Computed values

According to r²SCAN, the neutral In vacancy (V_In) (next to 4 P) in ordered InP₀.₇₅As₀.₂₅ (space group Pmm2) (32 atoms per supercell) (remark: doubtful: the moment doesn't fit the electron count, so bands are partly filled on this k-mesh) has a total spin magnetic moment of the cell of 1.889 μB and a highest spin moment of any atom of 0.432 μB.
According to r2SCAN+rVV10, Li substituting for Ni in Ni2GeO4 (space group Fd-3m) (1 in 8) has a total spin magnetic moment of the cell of 13 μB and a highest spin moment of any atom of 1.644 μB.
At the r2SCAN+D3(BJ)-ATM level, V substituting for Se in CaSeO4 (space group Cmce) (1 in 4) shows a total spin magnetic moment of the cell of 1 μB and a highest spin moment of any atom of 0.596 μB.
According to GGA-PBEsol, a neutral Na interstitial in CsNaPb2Br6 (space group R3) (30-atom cell) (remark: doubtful: the moment doesn't fit the electron count, so bands are partly filled on this k-mesh) has a total spin magnetic moment of the cell of 0.565 μB and a highest spin moment of any atom of 0.064 μB.
According to DFT-LDA, Fe substituting for Si (Fe_Si) in wurtz-stannite Cu₂HgSiSe₄ (1 out of 4) has a total spin magnetic moment of the cell of 4 μB and a highest spin moment of any atom of 3.295 μB.
According to r2SCAN+rVV10, Pb substituting for Ga (Pb_Ga) in sodium hexafluorogallate (space group R3̄) (1 out of 4) has a total spin magnetic moment of the cell of 1 μB and a highest spin moment of any atom of 0.238 μB.
According to r²SCAN, Te substituting for Fe (Te_Fe) in rhombohedral bismuth ferrite (1 out of 8) has a total spin magnetic moment of the cell of 4 μB and a highest spin moment of any atom of 3.858 μB.
At the GGA-PBEsol level, a neutral In vacancy (site 2 of 3) in InAlN2 (space group Cm) (32-atom cell) (remark: doubtful) shows a total spin magnetic moment of the cell of 1 μB and a highest spin moment of any atom of 0.564 μB.
According to GGA-PBEsol, P substituting for Ta (P_Ta) in manganese tantalum oxide (Mn₂Ta₂O₇) (space group C2/m) (1 out of 6) (remark: not the ground state) has a total spin magnetic moment of the cell of 30 μB and a highest spin moment of any atom of 4.263 μB.
According to HSE, Mn substituting for Cu (Mn_Cu) in stannite copper cadmium tin selenide (space group I4̄2m) (doped with 6.25% manganese) has a total spin magnetic moment of the cell of 5.999 μB and a highest spin moment of any atom of 4.457 μB.
At the BEEF-vdW level, In substituting for Fe (In_Fe) in L12 Fe₃Pt (space group Pm3̄m) (1 out of 24) (remark: doubtful) shows a total spin magnetic moment of the cell of 62.42 μB.
At the GGA-PBEsol level, Mn substituting for Cu (Mn_Cu) in Co₄NiCu intermetallic (space group P6̄) (1 out of 6) (remark: doubtful) shows a total spin magnetic moment of the cell of 45.61 μB.
At the PBEsol+SOC level, In substituting for vanadium (In_V) in tantalum vanadium oxide (TaVO₅) (space group Pnma) (1 out of 4) shows a total spin magnetic moment of the cell of 2.003 μB, a highest spin moment of any atom of 0.458 μB and a max. abs. orbital moment on a single atom of 0.003 μB.
According to SCAN+rVV10, Mo substituting for Si (Mo_Si) in cubic calcium metasilicate perovskite (space group Pm3̄m) (1 out of 8) has a total spin magnetic moment of the cell of 2 μB.
According to DD-r2SCANH, Pb substituting for Au (Pb_Au) in potassium gold arsenide (K₃Au₃As₂) (space group R3̄m) (1 out of 12) (remark: doubtful) has a total spin magnetic moment of the cell of 0.250 μB and a highest spin moment of any atom of 0.160 μB.
According to TASK, Rh substituting for Zr (Rh_Zr) (8-fold site) in Zr₃GeO₈ (space group I4̄2m) (1 out of 6) has a total spin magnetic moment of the cell of 1 μB and a highest spin moment of any atom of 0.661 μB.
At the GGA-PBEsol level, the neutral O vacancy (V_O) (next to 2 Ge) in melilite-type Sr₂CoGe₂O₇ (48 atoms per supercell) shows a total spin magnetic moment of the cell of 12 μB and a highest spin moment of any atom of 2.408 μB.
According to rVV10, neutral interstitial Br (Brᵢ) in PbBrI (space group R3̄m) (24 atoms per supercell) has a total spin magnetic moment of the cell of 0.995 μB and a highest spin moment of any atom of 0.323 μB.
According to BEEF-vdW, Nb substituting for Ti (Nb_Ti) in Zr₂TiGeO₈ (space group C222) (1 out of 4) has a total spin magnetic moment of the cell of 0.999 μB and a highest spin moment of any atom of 0.303 μB.
According to DFT-LDA, Ru substituting for Sb (Ru_Sb) (site 2 of 2) in GST124 (space group R3m) (1 out of 8) (remark: doubtful) has a total spin magnetic moment of the cell of 0.009 μB and a highest spin moment of any atom of 0.002 μB.
At the MS0 level, Cu substituting for Ga (Cu_Ga) in 3C-gallium phosphide (1 out of 27) (remark: doubtful: the moment doesn't fit the electron count, so bands are partly filled on this k-mesh) shows a total spin magnetic moment of the cell of 1.25 μB and a highest spin moment of any atom of 0.267 μB.
At the r²SCAN level, Zn substituting for Bi (Zn_Bi) in Bi₂S₃O₁₂ (space group C2/c) (1 out of 4) shows a total spin magnetic moment of the cell of 1 μB and a highest spin moment of any atom of 0.334 μB.
At the PBEsol+U level, neutral interstitial Mg (Mgᵢ) in calcium magnesium sulfide (CaMg₂S₃) (space group P3̄m1) (24 atoms per supercell) (remark: doubtful: the moment doesn't fit the electron count, so bands are partly filled on this k-mesh) shows a total spin magnetic moment of the cell of 1.555 μB and a highest spin moment of any atom of 0.107 μB.
At the vdW-DF2 level, a neutral N-on-C antisite defect (N_C) (site 1 of 2) in K₃ReC₄N₄O₂ (space group P1̄) (28 atoms per supercell) shows a total spin magnetic moment of the cell of 1 μB and a highest spin moment of any atom of 0.259 μB.